Ba2Ga (Pnma) | r²SCAN | dNN(Ba–Ga): 3.37 Å